First-principles data

a-InGaZnO (In:Ga:Zn = 3:2:1), In atom (bonded to 6 O; 3.78 Å from the defect) at interstitial H (charge +1; as a hydroxyl; nearest metals In at 2.5 Å, Zn at 2.5 Å, Zn at 2.8 Å, In at 2.9 Å and In at 3.0 Å) by HSE06 on r2SCAN geometries (remark: such values missed their lab check, which had only other elements; a learned potential made the glass) -> ¹¹⁵In quadrupolar coupling constant C_Q 171 MHz
amorphous In-Ga oxide (In:Ga = 2:1), In atom (bonded to 6 O; 3.99 Å from the defect) at interstitial H (charge -1; as H on metal; nearest metals In at 1.8 Å, In at 1.9 Å, In at 2.9 Å, In at 3.0 Å and Ga at 3.7 Å) by LAK on r2SCAN geometries (remark: such values missed their lab check, which had only other elements; a learned potential made the glass; usually not the lowest form at this charge) -> ¹¹⁵In quadrupolar coupling constant C_Q -231 MHz
amorphous In-Ga oxide (In:Ga = 1:5), In atom (bonded to 6 O; 3.79 Å from the defect) at an O vacancy holding one H (charge -1; as H on metal; the missing O was bonded to 3 Ga; nearest metals Ga at 1.8 Å, Ga at 1.8 Å, Ga at 2.0 Å, Ga at 3.3 Å and Ga at 3.6 Å) by r²SCAN (remark: such values missed their lab check, which had only other elements; a learned potential made the glass; metals trap two of the electrons, and in HSE06 such forms are almost never as stable as charge +1) -> ¹¹⁵In quadrupolar coupling constant C_Q 181 MHz, ηQ 0.77
indium zinc oxide (amorphous, 1 In per 2 Zn), In atom (bonded to 5 O and 1 H; to 6 O without the defect; 2.33 Å from the defect) at an O vacancy with one H 2.9 Å away (charge -1; as H on metal; the missing O was bonded to 1 In and 3 Zn; the metals nearest to the vacant site are Zn at 1.5 Å, Zn at 1.6 Å, Zn at 1.9 Å, In at 2.7 Å and In at 2.9 Å) by HSE06 on r2SCAN geometries (remark: such values missed their lab check, which had only other elements; a learned potential made the glass; metals trap two of the electrons, and in HSE06 such forms are almost never as stable as charge +1) -> ¹¹⁵In quadrupolar coupling constant C_Q 314 MHz
amorphous InGaZnO₄ generated with a cooling rate of 270 K/ps, In atom (bonded to 5 O and 1 H; to 6 O without the defect; 2.02 Å from the defect) at an O vacancy with one H 3.6 Å away (charge -1; as H on metal; the missing O was bonded to 2 In and 1 Ga; the metals nearest to the vacant site are Zn at 1.5 Å, In at 1.9 Å, Zn at 2.1 Å, Zn at 2.6 Å and Ga at 3.0 Å) by r²SCAN (remark: such values missed their lab check, which had only other elements; a learned potential made the glass; metals trap two of the electrons, and in HSE06 such forms are almost never as stable as charge +1; includes a lasting rearrangement of the glass) -> ¹¹⁵In quadrupolar coupling constant C_Q 190 MHz, ηQ 0.71
amorphous In-Ga-Zn oxide (In:Ga:Zn = 5:1:3), In atom (bonded to 6 O at 2.13 to 2.37 Å), defect-free, quenched sample 6 by r2SCAN with semicore states (remark: such values missed their lab check, which had only other elements; a learned potential made the glass; the sign means little, as η is near 1) -> ¹¹⁵In quadrupolar coupling constant C_Q 101 MHz
indium zinc oxide (amorphous, 5 In per 1 Zn), In atom (bonded to 6 O at 2.08 to 2.31 Å), pristine, quenched model 6 by LAK on r2SCAN geometries (remark: such values missed their lab check, which had only other elements; a learned potential made the glass) -> ¹¹⁵In quadrupolar coupling constant C_Q -289 MHz
amorphous In-Ga-Zn oxide (In:Ga:Zn = 10:1:1), In atom (bonded to 5 O at 2.03 to 2.42 Å), defect-free, quenched sample 6 by r2SCAN with semicore states (remark: such values missed their lab check, which had only other elements; a learned potential made the glass) -> ¹¹⁵In quadrupolar coupling constant C_Q -350 MHz
indium zinc oxide (amorphous, 2 In per 1 Zn), In atom (bonded to 6 O at 2.09 to 2.34 Å), pristine, quenched model 6 by LAK on r2SCAN geometries (remark: such values missed their lab check, which had only other elements; a learned potential made the glass) -> ¹¹⁵In quadrupolar coupling constant C_Q -147 MHz
indium zinc oxide (amorphous, 1 In per 1 Zn), In atom (bonded to 6 O at 2.14 to 2.45 Å), pristine, quenched model 7 by r2SCAN with semicore states (remark: such values missed their lab check, which had only other elements; a learned potential made the glass) -> ¹¹⁵In quadrupolar coupling constant C_Q 159 MHz
a-InGaZnO (In:Ga:Zn = 3:1:1), In atom (bonded to 4 O at 2.01 to 2.08 Å), pristine, quenched model 8 by r2SCAN with semicore states (remark: such values missed their lab check, which had only other elements; a learned potential made the glass) -> ¹¹⁵In quadrupolar coupling constant C_Q -154 MHz
indium gallium oxide (amorphous, 3 In per 1 Ga), In atom (bonded to 6 O; 3.15 Å from the defect) at interstitial H (charge +1; as a hydroxyl; nearest metals In at 2.4 Å, In at 2.4 Å, In at 2.8 Å, In at 2.9 Å and In at 2.9 Å) by LAK on r2SCAN geometries (remark: such values missed their lab check, which had only other elements; a learned potential made the glass) -> ¹¹⁵In quadrupolar coupling constant C_Q -278 MHz
a-InGaZnO (In:Ga:Zn = 5:1:6), In atom (bonded to 5 O; 3.55 Å from the defect) at interstitial H (charge -1; as H on metal; nearest metals In at 1.8 Å, In at 1.9 Å, In at 2.8 Å, Ga at 3.1 Å and In at 3.5 Å) by HSE06 on r2SCAN geometries (remark: such values missed their lab check, which had only other elements; a learned potential made the glass; usually not the lowest form at this charge; includes a lasting rearrangement of the glass; the sign means little, as η is near 1) -> ¹¹⁵In quadrupolar coupling constant C_Q -202 MHz
amorphous In2O3, In atom (with a share of the trapped electrons; neighbours O at 2.04, 2.07, 2.09 and 2.12 Å; nearest metal In at 3.14 Å; 5.09 Å from the defect) at interstitial H (charge -1; as a hydroxyl; nearest metals In at 2.5 Å, In at 2.7 Å, In at 2.9 Å, In at 2.9 Å and In at 3.1 Å) by HSE06 on r2SCAN geometries (remark: such values missed their lab check, which had only other elements; a learned potential made the glass; the structure isn't a minimum in HSE06; it may ionize in a larger cell; metals trap two of the electrons, and in HSE06 such forms are almost never as stable as charge +1; the sign means little, as η is near 1) -> ¹¹⁵In quadrupolar coupling constant C_Q -148 MHz, ηQ 0.83
amorphous In-Ga oxide (In:Ga = 1:1), In atom (bonded to 6 O; 2.94 Å from the defect) at an O vacancy holding two H (charge +2; as one H on metal and a hydroxyl; the missing O was bonded to 3 Ga; nearest metals Ga at 1.9 Å, Ga at 2.0 Å, Ga at 2.4 Å, In at 3.3 Å and Ga at 3.3 Å) by LAK on r2SCAN geometries (remark: such values missed their lab check, which had only other elements; a learned potential made the glass; the sign means little, as η is near 1) -> ¹¹⁵In quadrupolar coupling constant C_Q 68 MHz
a-InGaZnO (In:Ga:Zn = 2:3:1), In atom (bonded to 6 O; 3.09 Å from the defect) at interstitial H (charge -1; as H on metal; nearest metals In at 1.9 Å, In at 2.0 Å, Ga at 2.7 Å, In at 3.1 Å and Zn at 3.2 Å) by r²SCAN (remark: such values missed their lab check, which had only other elements; a learned potential made the glass; usually not the lowest form at this charge; includes a lasting rearrangement of the glass) -> ¹¹⁵In quadrupolar coupling constant C_Q -93 MHz, ηQ 0.84